Calculated properties

Calculations on a C–F defect pair (C_Si–F_O) in alpha-quartz silica (charge 0, spin 1/2, about C1 symmetry, nucleus: O with 1 C at 1.37 Å and 1 Si at 1.64 Å, 1.37 Å from the atom with the most spin) with PBEsol on HSE06 geometries yield an isotropic hyperfine parameter a for ¹⁷O of -6.49 MHz, an A_dip(¹⁷O) (A∥ = A_iso + 2A_dip) of -16.9 MHz, a ¹⁷O quadrupole coupling constant of -8.79 MHz and an atomic spin population (Voronoi partitioning) of 0.096 electrons.

Calculations on Si replacing Hf in ferroelectric orthorhombic hafnium oxide (charge -1, spin 1/2, about C1 symmetry, nucleus: O with 3 Hf at 2.06 to 2.12 Å, 2.79 Å from the atom with the most spin) with r2SCAN on HSE06 geometries (remark: the electron may be partly the host's own; in a test radical the isotropic part was over 25% off the all-electron value) yield an isotropic hyperfine parameter a for ¹⁷O of -26.5 MHz and an A_dip(¹⁷O) (A∥ = A_iso + 2A_dip) of -3.60 MHz.